DFT results

We ran r²SCAN+rVV10 on rhombohedral Sb<sub>2</sub>Se<sub>3</sub> and found that its net magnetization is 0.00 μB per atom.

When Au<sub>3</sub>Pd<sub>2</sub>Sr<sub>3</sub> [Cmcm] is calculated with r²SCAN, the mean imaginary relative permittivity ε″ due to interband transitions in the 800–2500 nm range is 25.6, the mean absorption cross section per unit volume of a small sphere in water at wavelengths from 700 to 1350 nm is 9.6 μm² per μm³ and the mean absorption cross section per unit volume of a small sphere in water at wavelengths from 400 to 700 nm is 25.3 μm² per μm³.

We ran r²SCAN on AlCoFe<sub>2</sub> [P4/nmm] and found that its net magnetization is 1.56 μB per atom.

We ran r²SCAN on Tl<sub>2</sub>Pd(110) [I4/mcm] and found that its E<sub>surf</sub> is 0.50 J/m2.

We ran r²SCAN on Sn<sub>2</sub>CuSb<sub>3</sub> [Cc] and found that its G is 24 GPa and its elastic modulus (E) is 62 GPa.

When GaZn<sub>7</sub>Ca<sub>2</sub>(112) [P-4m2] is calculated with r²SCAN, the vacuum work function is 3.81 eV.

We ran HSE on Mo<sub>5</sub>Au<sub>4</sub>O<sub>17</sub> [P-1] and found that its computed energy gap is 2.75 eV.

When Tm5Hg2Te2 [Cmce] is calculated with Meep, on r²SCAN, the wire-grid extinction ratio (ER) at λ = 365 nm is 16.8 dB and the transmittance of the wire-grid polariser at a wavelength of 365 nm is 68 %.